Relaxed structures from a DFT study of these cases:
- MoO2Cl2 adsorbed on a full inhibitor layer of butylphosphonic acid (bound by BuPO3H2 → PC4H10O3* + H*; 2.8 per nm²) on wurtzite CoO(0001) with 5.7 bridging OH per nm² (a model of cobalt's native oxide)
- the reaction [C4H9O3P]H* + MoO2Cl2 → [C4H9O3P]MoOCl2(OH)* at a full inhibitor layer of butylphosphonic acid (bound by BuPO3H2 → PC4H10O3* + H*; 2.8 per nm²) on wurtzite CoO(0001) with 5.7 bridging OH per nm² (a model of cobalt's native oxide)
- the reaction O-H* + MoO2Cl2 → O-MoO2Cl* + HCl at a full inhibitor layer of butylphosphonic acid (bound by BuPO3H2 → PC4H10O3* + H*; 2.8 per nm²) on wurtzite CoO(0001) with 5.7 bridging OH per nm² (a model of cobalt's native oxide)
- the reaction MoO2Cl2 → MoO2Cl* + Cl* at a full inhibitor layer of butylphosphonic acid (bound by BuPO3H2 → PC4H10O3* + H*; 2.8 per nm²) on wurtzite CoO(0001) with 5.7 bridging OH per nm² (a model of cobalt's native oxide)
- MoO2Cl2 adsorbed on a full inhibitor layer of butylphosphonic acid (bound by BuPO3H2 → PC4H10O3* + H*; 2.8 per nm²), less one molecule per cell, on wurtzite CoO(0001) with 5.7 bridging OH per nm² (a model of cobalt's native oxide)
- the reaction MoO2Cl2 → MoO2Cl* + Cl* at a full inhibitor layer of butylphosphonic acid (bound by BuPO3H2 → PC4H10O3* + H*; 2.8 per nm²), less one molecule per cell, on wurtzite CoO(0001) with 5.7 bridging OH per nm² (a model of cobalt's native oxide)
- the reaction O-H* + MoO2Cl2 → O-MoO2Cl* + HCl at a full inhibitor layer of butylphosphonic acid (bound by BuPO3H2 → PC4H10O3* + H*; 2.8 per nm²), less one molecule per cell, on wurtzite CoO(0001) with 5.7 bridging OH per nm² (a model of cobalt's native oxide)
- the reaction [C4H9O3P]* + MoO2Cl2 → Cl* + [C4H9O3P]MoO2Cl* at a full inhibitor layer of butylphosphonic acid (bound by BuPO3H2 → PC4H10O3* + H*; 2.8 per nm²), less one molecule per cell, on wurtzite CoO(0001) with 5.7 bridging OH per nm² (a model of cobalt's native oxide)

They can include metastable forms and reference structures, such as a clean host or a free molecule. Learned potentials proposed many of the starting structures, and made any amorphous part.

A slab (C16Cl2Co48H60MoO70P4), relaxed in r2SCAN+rVV10 with the first 40 atoms held:
201
Lattice="12.7368 0 0 -6.3684 11.0304 0 0 0 27.5" pbc="T T F"
H 1.754 0.906 6
H 8.122 0.905 6.001
H 0.161 3.662 6
H 6.529 3.664 6.001
H -1.429 6.42 6.001
H 4.937 6.42 6
H -3.023 9.176 6.001
H 3.343 9.177 6.001
O 1.616 0.841 6.953
O 7.983 0.842 6.953
O 4.662 0.851 7.036
O 11.029 0.853 7.035
O 0.023 3.599 6.952
O 3.07 3.609 7.035
O 6.391 3.6 6.953
O 9.437 3.61 7.036
O -1.568 6.356 6.953
O 1.477 6.366 7.035
O 4.799 6.357 6.953
O 7.845 6.368 7.035
O -3.161 9.113 6.953
O -0.115 9.124 7.035
O 3.206 9.114 6.953
O 6.253 9.125 7.036
Co -0.131 1.685 7.573
Co 6.237 1.686 7.574
Co -1.722 4.443 7.574
Co 4.645 4.444 7.574
Co -3.314 7.199 7.574
Co 3.053 7.201 7.574
Co -4.906 9.958 7.574
Co 1.461 9.959 7.574
Co 3.227 1.888 7.74
Co 9.595 1.89 7.74
Co 1.635 4.645 7.739
Co 8.002 4.647 7.74
Co 0.044 7.403 7.741
Co 6.411 7.405 7.739
Co -1.549 10.16 7.74
Co 4.818 10.162 7.739
O -0.049 1.821 9.519
O 6.356 1.842 9.521
O -1.639 4.606 9.533
O 4.711 4.624 9.541
O -3.225 7.348 9.529
O -4.787 10.082 9.536
O 3.098 7.318 9.575
O 1.545 10.105 9.553
O 3.124 1.838 9.667
O 9.484 1.852 9.67
O 1.517 4.61 9.678
O 7.92 4.575 9.667
O 0.005 7.326 9.692
O 6.271 7.324 9.669
O -1.602 10.033 9.677
O 4.686 10.07 9.675
Co 1.512 0.887 10.205
Co 4.761 0.896 10.159
Co 11.089 0.922 10.24
Co -0.079 3.648 10.224
Co 6.285 3.676 10.2
Co -1.639 6.437 10.214
Co 7.912 6.44 10.237
Co 6.333 9.188 10.236
Co 7.906 0.895 10.273
Co 3.127 3.709 10.274
Co 9.531 3.697 10.325
Co 4.667 6.427 10.316
Co 3.079 9.138 10.285
Co -3.228 9.15 10.268
Co 1.557 6.416 10.449
Co 0.01 9.157 10.362
O 4.719 0.857 12.085
O 6.265 3.665 12.142
O 1.547 0.845 12.158
O 7.951 0.903 12.227
O 11.027 0.917 12.166
O -0.052 3.54 12.156
O 3.058 3.682 12.218
O 7.865 6.445 12.162
O -1.614 6.475 12.165
O -3.146 9.107 12.248
O 6.334 9.211 12.178
O 9.506 3.75 12.262
O 4.727 6.456 12.299
O 0.008 9.125 12.321
O 3.109 9.097 12.265
O 1.498 6.363 12.421
Co 3.141 1.81 12.707
Co 6.314 1.815 12.692
Co -1.593 4.603 12.741
Co -0.055 1.737 12.804
Co 4.678 4.584 12.781
Co -3.235 7.252 12.813
Co -4.754 10.046 12.757
Co 4.696 10.098 12.763
Co 7.809 4.612 12.928
Co 6.345 7.386 12.923
Co -1.573 10.097 12.858
Co 1.584 10.115 12.925
Co 9.529 1.903 13.026
Co 3.109 7.289 13.029
Co 1.44 4.508 13.08
Co -0.124 7.317 13.157
O 8.141 2.925 14.29
O 5.77 1.974 14.609
O 3.296 1.493 14.684
Cl -0.576 5.195 14.667
O 7.249 5.506 14.667
O -0.068 1.342 14.76
H 7.396 2.495 14.753
O 1.689 3.469 14.801
O 4.625 4.347 14.764
O -3.488 6.94 14.796
O 6.331 8.105 14.804
O -4.556 10.069 14.787
O 4.957 10.228 14.752
O -1.418 10.63 14.791
O 10.106 1.359 14.885
H 2.418 2.804 14.899
H 5.212 3.575 14.914
H 5.744 8.915 14.881
O 1.697 10.661 14.855
H 8.686 3.455 14.987
O 2.916 7.374 14.998
O 0.268 8.018 15.019
H 8.816 0.244 15.053
H 0.877 3.007 15.079
H 1.231 7.814 15.097
H -5.117 9.332 15.112
H -4.96 10.91 15.073
P 4.678 1.056 15.198
P 11.395 0.645 15.294
H 4.967 5.121 15.298
H 5.892 7.406 15.408
H -2.859 7.544 15.367
H -2.061 9.376 15.508
P 8.445 5.761 15.581
H 1.56 10.062 15.613
O 9.298 4.549 15.803
O -2.071 8.51 16.004
O 5.014 6.482 16.174
H 2.519 4.881 16.27
P 3.583 6.95 16.322
H 6.808 1.988 16.936
Mo -0.4 8.248 16.945
C 4.76 1.302 16.97
C 2.614 5.644 17.046
H 7.355 7.351 17.001
C 11.488 0.668 17.082
H -0.735 2.776 17.119
H 4.301 2.282 17.152
H 1.603 6.011 17.224
C 8.028 6.506 17.157
O 1.135 9.048 17.186
H 6.636 0.292 17.341
H 10.306 2.455 17.324
O 3.616 8.187 17.304
H 12.457 0.255 17.386
H 2.718 8.594 17.395
H 4.139 0.556 17.474
C 6.195 1.279 17.504
O -0.339 6.676 17.53
H 4.351 11.023 17.472
C 11.298 2.095 17.611
H -3.772 6.907 17.562
H 6.541 5.036 17.697
H 2.174 3.157 18.061
H 4.192 4.649 18.141
C 7.423 5.507 18.144
H 8.15 4.712 18.339
C 3.183 5.037 18.327
C 2.279 3.921 18.842
Cl -1.43 9.285 18.779
H 8.396 2.148 18.901
C 6.294 1.629 18.982
H 1.274 4.328 18.997
C -1.261 2.203 19.121
H 5.934 2.652 19.132
H -1.03 4.362 19.087
H 3.289 5.809 19.097
H 6.261 6.943 19.235
H 8.082 0.477 19.38
H -0.23 1.944 19.383
C 7.031 6.192 19.448
C 7.727 1.506 19.481
H 10.082 3.823 19.48
H 5.639 0.97 19.56
H 10.838 1.465 19.62
C -1.596 3.6 19.627
H 7.899 6.738 19.834
H 3.77 2.834 19.986
C 2.786 3.286 20.128
H 5.626 4.703 20.167
H 7.818 1.792 20.53
H 2.112 2.505 20.483
C 6.529 5.217 20.502
H -1.376 3.707 20.691
H 7.282 4.456 20.722
H 2.879 4.032 20.921
H 6.288 5.728 21.436

A slab (C16Co48H60O68P4), relaxed in r2SCAN+rVV10 with the first 40 atoms held:
196
Lattice="12.7368 0 0 -6.3684 11.0304 0 0 0 30" pbc="T T F"
H 1.754 0.906 6
H 8.122 0.905 6.001
H 0.161 3.662 6
H 6.529 3.664 6.001
H -1.429 6.42 6.001
H 4.937 6.42 6
H -3.023 9.176 6.001
H 3.343 9.177 6.001
O 1.616 0.841 6.953
O 7.983 0.842 6.953
O 4.662 0.851 7.036
O 11.029 0.853 7.035
O 0.023 3.599 6.952
O 3.07 3.609 7.035
O 6.391 3.6 6.953
O 9.437 3.61 7.036
O -1.568 6.356 6.953
O 1.477 6.366 7.035
O 4.799 6.357 6.953
O 7.845 6.368 7.035
O -3.161 9.113 6.953
O -0.115 9.124 7.035
O 3.206 9.114 6.953
O 6.253 9.125 7.036
Co -0.131 1.685 7.573
Co 6.237 1.686 7.574
Co -1.722 4.443 7.574
Co 4.645 4.444 7.575
Co -3.314 7.199 7.574
Co 3.053 7.201 7.575
Co -4.906 9.958 7.574
Co 1.461 9.959 7.574
Co 3.227 1.888 7.74
Co 9.595 1.89 7.74
Co 1.635 4.645 7.739
Co 8.002 4.647 7.74
Co 0.044 7.403 7.741
Co 6.411 7.405 7.74
Co -1.549 10.16 7.74
Co 4.818 10.162 7.739
O 6.348 1.848 9.532
O -0.051 1.862 9.534
O -1.666 4.582 9.536
O 4.727 4.611 9.544
O -3.191 7.363 9.533
O -4.794 10.116 9.53
O 1.544 10.109 9.542
O 3.129 7.328 9.557
O 3.118 1.843 9.669
O 9.452 1.815 9.662
O 1.501 4.569 9.688
O 7.92 4.574 9.669
O -0.027 7.309 9.686
O 6.31 7.33 9.668
O -1.646 10.074 9.669
O 4.705 10.068 9.667
Co 1.503 0.907 10.226
Co 4.754 0.923 10.198
Co 11.086 0.925 10.208
Co 6.301 3.673 10.235
Co 7.953 6.44 10.236
Co 6.352 9.197 10.239
Co 7.878 0.884 10.303
Co -0.125 3.668 10.296
Co 3.141 3.703 10.269
Co 9.516 3.657 10.328
Co -1.653 6.392 10.264
Co 1.569 6.412 10.344
Co 4.703 6.427 10.281
Co -3.254 9.167 10.277
Co -0.026 9.173 10.275
Co 3.088 9.156 10.266
O 4.699 0.924 12.129
O 11.027 0.899 12.128
O 1.53 0.901 12.183
O 9.448 3.606 12.245
O 3.122 3.709 12.232
O 6.309 3.671 12.192
O -1.582 6.325 12.212
O 7.963 6.458 12.159
O 3.113 9.132 12.228
O -3.216 9.162 12.249
O -0.08 9.167 12.214
O 6.361 9.216 12.173
O 7.879 0.855 12.268
O -0.155 3.685 12.27
O 1.58 6.373 12.32
O 4.809 6.456 12.256
Co -0.097 1.8 12.743
Co 3.117 1.845 12.768
Co 6.298 1.835 12.796
Co 4.743 4.615 12.817
Co -3.14 7.314 12.826
Co -1.635 10.131 12.847
Co 4.713 10.085 12.768
Co 1.482 4.541 12.901
Co 7.866 4.619 12.933
Co -0.044 7.33 12.919
Co 3.184 7.3 12.921
Co 6.428 7.39 12.873
Co -4.807 10.094 12.884
Co 1.518 10.075 12.898
Co 9.498 1.767 13.042
Co -1.767 4.541 13.005
O 8.134 2.853 14.37
O -0.182 1.641 14.704
O 7.877 5.478 14.717
O 5.213 10.302 14.658
O 3.292 1.657 14.789
O 5.79 1.978 14.754
O 1.475 3.708 14.763
O 4.753 4.439 14.817
O -2.906 7.09 14.79
O -0.005 7.55 14.813
O 6.602 8.026 14.759
O 1.468 9.569 14.836
O -4.642 10.44 14.835
O -1.528 10.658 14.758
O 10.058 1.246 14.891
H 7.477 2.417 14.943
H 0.739 3.062 14.916
H 8.877 3.178 14.915
O -2.481 4.601 14.881
O 3.318 7.641 14.853
H 0.733 8.827 14.935
H 6.155 8.9 14.887
H 2.28 9.023 14.918
H 2.07 0.317 14.959
H 2.284 3.188 14.952
H 5.27 3.628 15.015
P 11.44 0.699 15.231
P 4.649 1.066 15.25
H -0.903 7.452 15.155
P 9.277 5.728 15.279
H 5.052 5.192 15.403
H 6.195 7.405 15.418
H -4.103 9.862 15.457
H -3.065 8.288 15.942
H -2.287 9.58 16.021
H 2.254 5.335 16.108
P 3.733 7.159 16.243
O 5.1 6.532 16.328
O -3.045 9.134 16.445
C 2.491 6.05 16.9
H 3.071 9.096 16.948
C 11.66 0.608 17.008
C 4.716 1.045 17.041
H 7.36 4.543 16.98
H -0.01 10.673 16.971
C 9.089 5.814 17.065
H 1.573 6.625 17.06
H -0.013 0.408 17.176
O 3.747 8.452 17.195
H 6.843 1.288 17.317
H -1.074 2.759 17.262
H 8.588 6.768 17.265
H 3.905 0.401 17.4
H 4.509 2.057 17.406
H 4.75 10.765 17.381
C 6.074 0.536 17.536
H -2.663 5.86 17.538
H 10.132 1.986 17.609
H 8.805 3.732 17.579
C 8.239 4.67 17.621
C 11.214 1.875 17.732
H 1.744 3.567 17.849
H 3.904 4.826 17.959
C 2.948 5.321 18.163
C 1.942 4.286 18.654
H 6.054 3.606 18.916
H 0.985 4.776 18.865
C 6.087 0.215 19.025
C 7.763 4.925 19.045
H 3.149 6.044 18.961
H 1.38 9.853 18.961
H 7.179 5.851 19.057
C 11.564 1.849 19.214
H -1.031 10.475 19.23
H 8.226 0.492 19.278
H -0.084 1.787 19.318
H -1.344 3.991 19.497
C 1.091 10.769 19.485
H 5.787 1.1 19.595
H 7.492 2.844 19.596
C 6.917 3.774 19.568
H 11.164 0.933 19.663
H 3.377 3.032 19.688
H 8.624 5.09 19.702
H 9.944 3.09 19.937
C 2.442 3.56 19.895
C -1.701 3.066 19.958
H 1.72 2.827 20.259
H 6.54 3.965 20.575
H 1.11 10.558 20.555
H 2.638 4.265 20.707
H -1.388 3.071 21.004

A slab (C16Cl2Co48H60MoO70P4), relaxed in r2SCAN+rVV10 with the first 40 atoms held:
201
Lattice="12.7368 0 0 -6.3684 11.0304 0 0 0 27.5" pbc="T T F"
H 1.754 0.906 6
H 8.122 0.905 6.001
H 0.161 3.662 6
H 6.529 3.664 6.001
H -1.429 6.42 6.001
H 4.937 6.42 6
H -3.023 9.176 6.001
H 3.343 9.177 6.001
O 1.616 0.841 6.953
O 7.983 0.842 6.953
O 4.662 0.851 7.036
O 11.029 0.853 7.035
O 0.023 3.599 6.952
O 3.07 3.609 7.035
O 6.391 3.6 6.953
O 9.437 3.61 7.036
O -1.568 6.356 6.953
O 1.477 6.366 7.035
O 4.799 6.357 6.953
O 7.845 6.368 7.035
O -3.161 9.113 6.953
O -0.115 9.124 7.035
O 3.206 9.114 6.953
O 6.253 9.125 7.036
Co -0.131 1.685 7.573
Co 6.237 1.686 7.574
Co -1.722 4.443 7.574
Co 4.645 4.444 7.574
Co -3.314 7.199 7.574
Co 3.053 7.201 7.574
Co -4.906 9.958 7.574
Co 1.461 9.959 7.574
Co 3.227 1.888 7.74
Co 9.595 1.89 7.74
Co 1.635 4.645 7.739
Co 8.002 4.647 7.74
Co 0.044 7.403 7.741
Co 6.411 7.405 7.739
Co -1.549 10.16 7.74
Co 4.818 10.162 7.739
O -0.048 1.84 9.521
O 6.294 1.836 9.549
O -1.639 4.583 9.532
O 4.77 4.585 9.548
O -3.174 7.343 9.522
O 3.16 7.342 9.542
O -4.813 10.111 9.535
O 1.57 10.131 9.531
O 9.483 1.831 9.671
O 3.085 1.852 9.674
O 7.914 4.529 9.684
O 1.517 4.596 9.67
O -0.029 7.328 9.681
O 6.309 7.325 9.682
O -1.66 10.116 9.679
O 4.721 10.085 9.665
Co 11.11 0.926 10.247
Co 7.965 6.414 10.187
Co -3.262 9.154 10.236
Co -0.019 9.205 10.215
Co 3.114 9.163 10.25
Co 1.485 0.902 10.257
Co 7.871 0.921 10.255
Co 4.698 0.952 10.277
Co 6.301 3.639 10.319
Co -0.086 3.653 10.267
Co 3.146 3.722 10.261
Co 9.553 3.673 10.337
Co -1.633 6.383 10.274
Co 1.588 6.437 10.324
Co 4.699 6.394 10.284
Co 6.339 9.199 10.257
O 7.978 6.428 12.121
O 1.508 0.846 12.219
O 7.882 0.943 12.213
O 11.067 0.903 12.167
O 4.558 0.972 12.233
O 0.004 3.557 12.183
O 3.155 3.818 12.198
O -1.545 6.338 12.22
O -3.262 9.086 12.193
O -0.07 9.244 12.163
O 3.151 9.159 12.203
O 6.295 9.199 12.216
O 6.379 3.593 12.309
O 9.607 3.683 12.283
O 4.744 6.349 12.264
O 1.602 6.47 12.264
Co 6.364 7.328 12.674
Co -1.698 10.112 12.744
Co 3 1.973 12.804
Co 7.994 4.598 12.814
Co -0.035 7.403 12.807
Co -4.821 10.055 12.822
Co 1.545 10.114 12.772
Co 6.249 1.741 12.894
Co -0.063 1.785 12.921
Co 9.509 1.848 12.885
Co -3.134 7.261 12.854
Co 3.192 7.333 12.94
Co 4.704 10.116 12.876
Co 4.785 4.529 12.957
Co 1.513 4.592 12.951
Co -1.459 4.552 13.139
O 0.353 5.109 14.392
O 2.222 2.647 14.46
O 6.074 1.015 14.721
O 8.039 5.153 14.735
O 6.534 7.295 14.664
O -1.82 9.983 14.708
O 9.587 1.251 14.775
O -0.689 1.901 14.759
O -3.048 7.059 14.807
O -0.119 7.536 14.816
O 3.199 7.882 14.821
O -4.545 9.829 14.849
O 1.719 10.076 14.762
O 5.01 10.486 14.804
O 4.777 4.167 14.944
O -2.248 4.632 14.946
H 0.046 6.536 14.924
H 7.077 6.483 14.861
H 2.3 9.291 14.924
H -3.561 9.778 14.984
H 2.24 10.897 14.954
H 0.143 4.451 15.067
H -1.037 7.704 15.091
H 6.996 8.043 15.074
P 11.014 0.902 15.278
P 9.415 5.63 15.329
H 5.6 3.756 15.394
H -4.852 10.581 15.375
P 5.025 0.201 15.477
H 4.596 4.996 15.483
H 7.527 3.764 15.628
O 3.737 1.029 15.71
H 6.939 2.31 15.732
H 4.958 9.271 15.918
O 6.876 3.207 16.099
Mo 2.636 2.611 16.209
P 3.685 7.559 16.244
O 4.093 6.121 16.459
O 2.214 4.408 16.603
H 2.936 5.128 16.617
O 4.88 8.531 16.583
O 1.357 1.816 16.947
H 0.227 10.218 16.912
H 7.059 6.08 17.033
C 10.993 0.86 17.064
C 9.188 5.676 17.103
H 1.462 7.487 17.096
C -0.723 10.733 17.07
H -1.729 3.003 17.333
H 8.05 7.503 17.337
H 2.215 9.061 17.329
H 12.018 0.653 17.387
H 9.134 4.632 17.427
H 1.027 4.861 17.41
C 2.388 7.981 17.407
H -1.644 8.819 17.449
H 4.017 11.027 17.36
H 9.415 2.267 17.461
H -2.637 6.091 17.542
H 5.84 0.626 17.626
C 7.945 6.435 17.569
H -2.752 10.172 17.613
C 10.471 2.134 17.724
C -1.725 9.847 17.82
Cl 4.247 2.805 17.939
Cl -0.072 5.301 18.081
C 2.762 7.599 18.841
H 2.849 6.51 18.911
H 5.562 6.582 18.974
C 7.69 6.255 19.061
H 3.749 8.005 19.086
C 10.629 2.068 19.24
H 7.591 5.185 19.268
H 6.487 8.048 19.292
C -1.505 9.878 19.328
H -1.04 2.043 19.48
C 6.428 6.977 19.507
H -0.444 9.722 19.54
H 10.207 1.123 19.604
H -2.359 4.186 19.621
H 8.558 6.602 19.63
H 0.752 7.743 19.572
H -2.047 7.822 19.723
H -1.752 10.879 19.696
H 8.888 3.246 19.756
H -3.398 8.952 19.842
H 1.718 9.191 19.828
C 1.747 8.096 19.86
C 9.962 3.233 19.955
C -2.332 8.826 20.049
H 6.253 6.856 20.578
H 10.1 3.17 21.035
H -2.195 8.876 21.13
H 2.066 6.536 21.324
C 2.072 7.627 21.27
H 3.061 7.97 21.581
H 1.345 8.001 21.994

A slab (C16ClCo48H59MoO70P4), relaxed in r2SCAN+rVV10 with the first 40 atoms held:
199
Lattice="12.7368 0 0 -6.3684 11.0304 0 0 0 27.5" pbc="T T F"
H 1.754 0.906 6
H 8.122 0.905 6.001
H 0.161 3.662 6
H 6.529 3.664 6.001
H -1.429 6.42 6.001
H 4.937 6.42 6
H -3.023 9.176 6.001
H 3.343 9.177 6.001
O 1.616 0.841 6.953
O 7.983 0.842 6.953
O 4.662 0.851 7.036
O 11.029 0.853 7.035
O 0.023 3.599 6.952
O 3.07 3.609 7.035
O 6.391 3.6 6.953
O 9.437 3.61 7.036
O -1.568 6.356 6.953
O 1.477 6.366 7.035
O 4.799 6.357 6.953
O 7.845 6.368 7.035
O -3.161 9.113 6.953
O -0.115 9.124 7.035
O 3.206 9.114 6.953
O 6.253 9.125 7.036
Co -0.131 1.685 7.573
Co 6.237 1.686 7.574
Co -1.722 4.443 7.574
Co 4.645 4.444 7.574
Co -3.314 7.199 7.574
Co 3.053 7.201 7.574
Co -4.906 9.958 7.574
Co 1.461 9.959 7.574
Co 3.227 1.888 7.74
Co 9.595 1.89 7.74
Co 1.635 4.645 7.739
Co 8.002 4.647 7.74
Co 0.044 7.403 7.741
Co 6.411 7.405 7.739
Co -1.549 10.16 7.74
Co 4.818 10.162 7.739
O -0.057 1.837 9.52
O 6.303 1.842 9.548
O -1.647 4.58 9.535
O 4.772 4.591 9.547
O -3.181 7.342 9.526
O 3.163 7.342 9.542
O -4.817 10.102 9.533
O 1.578 10.132 9.529
O 9.493 1.839 9.673
O 3.088 1.853 9.67
O 7.923 4.535 9.688
O 1.506 4.589 9.667
O -0.044 7.33 9.678
O 6.308 7.328 9.685
O -1.664 10.118 9.678
O 4.722 10.081 9.667
Co 1.483 0.898 10.233
Co 7.883 0.924 10.249
Co 3.145 3.725 10.247
Co 7.96 6.416 10.202
Co -3.264 9.154 10.237
Co -0.018 9.21 10.201
Co 11.108 0.92 10.261
Co 4.704 0.957 10.27
Co -0.097 3.648 10.271
Co 6.306 3.646 10.315
Co -1.642 6.378 10.278
Co 1.581 6.436 10.3
Co 4.701 6.398 10.292
Co 3.116 9.162 10.259
Co 6.338 9.198 10.271
Co 9.552 3.674 10.364
O 7.962 6.439 12.14
O -0.062 9.256 12.147
O 1.513 0.841 12.187
O 7.906 0.939 12.203
O 11.061 0.882 12.181
O 4.578 0.984 12.226
O -0.012 3.544 12.188
O 3.153 3.821 12.182
O -1.561 6.329 12.225
O 1.578 6.465 12.236
O -3.259 9.096 12.196
O 3.149 9.144 12.213
O 6.301 9.209 12.232
O 6.385 3.612 12.306
O 9.6 3.68 12.315
O 4.744 6.357 12.277
Co 6.352 7.342 12.706
Co -1.689 10.123 12.73
Co 3.003 1.972 12.774
Co 7.992 4.612 12.84
Co -0.047 7.415 12.771
Co -4.812 10.07 12.829
Co 1.55 10.116 12.782
Co -0.055 1.764 12.916
Co 6.276 1.756 12.866
Co 9.517 1.84 12.915
Co 1.504 4.588 12.923
Co -3.142 7.27 12.85
Co 3.166 7.313 12.934
Co 4.7 10.097 12.902
Co 4.777 4.529 12.954
Co -1.457 4.545 13.168
O 2.126 2.608 14.398
O 0.356 5.112 14.383
O 6.188 0.994 14.678
O -0.687 1.792 14.744
O 6.521 7.422 14.711
O -1.774 10.005 14.695
O 9.573 1.239 14.81
O 8.009 5.201 14.763
O -3.072 7.102 14.816
O -0.191 7.517 14.779
O 3.048 7.787 14.831
O 1.709 10.046 14.772
O 4.699 4.112 14.916
H 0.004 6.514 14.858
H 7.034 6.602 14.93
H 2.281 9.254 14.93
O -4.531 9.901 14.866
O 4.911 10.395 14.861
O -2.266 4.679 14.969
H -1.126 7.649 15.019
H 7.047 8.169 15.042
H -3.55 9.838 14.998
H 2.222 10.866 14.979
H 0.284 4.483 15.112
P 10.993 0.836 15.296
P 9.389 5.673 15.34
P 5.088 0.24 15.421
H 5.517 3.726 15.382
H -4.833 10.655 15.401
H 4.446 4.914 15.48
O 3.831 1.127 15.553
H 6.963 2.347 15.719
H 7.455 3.832 15.655
H 4.75 9.114 16.036
O 6.833 3.228 16.108
Mo 2.524 2.49 16.151
P 3.454 7.398 16.26
O 3.896 5.968 16.424
O 1.934 4.182 16.633
H 2.609 4.921 16.64
O 4.574 8.416 16.718
O 1.372 1.438 16.793
H 1.195 7.186 16.918
H 0.205 10.262 16.938
H -1.103 2.96 17.03
C 11.043 0.887 17.084
C 9.186 5.722 17.121
H 7.062 6.128 17.055
C -0.726 10.821 17.052
H 11.98 0.404 17.377
H 9.131 4.676 17.44
H 8.05 7.546 17.393
C 2.071 7.657 17.377
H 1.861 8.73 17.431
H -1.792 8.982 17.411
H 10.225 0.272 17.472
H 9.973 2.7 17.529
H 5.858 0.725 17.579
C 10.992 2.313 17.636
H -2.635 6.134 17.557
C 7.945 6.474 17.603
H -2.78 10.421 17.628
C -1.781 10.005 17.806
Cl 4.083 2.744 17.936
H 2.555 6.004 18.672
C 2.333 7.071 18.767
H -0.645 4.452 19.004
H 5.541 6.565 18.976
C -1.297 2.392 19.091
C 7.676 6.263 19.089
H -0.288 1.973 19.166
H 0.237 6.903 19.21
H 3.225 7.532 19.204
H 7.596 5.187 19.277
C -1.527 9.987 19.309
H 6.443 8.031 19.352
C 6.395 6.954 19.535
H -0.475 9.751 19.492
C -1.296 3.821 19.616
H -2.299 4.254 19.594
H 10.792 1.763 19.713
H 8.529 6.622 19.675
C 1.149 7.253 19.709
H -2.2 7.965 19.687
H -1.692 10.995 19.702
H -3.47 9.181 19.839
H 1.003 8.32 19.904
C -2.412 8.982 20.03
H -0.936 3.87 20.645
H 6.206 6.799 20.598
H 1.442 5.437 20.849
C 1.335 6.51 21.023
H -2.258 9.008 21.11
H 2.234 6.851 21.542
H 0.486 6.659 21.692
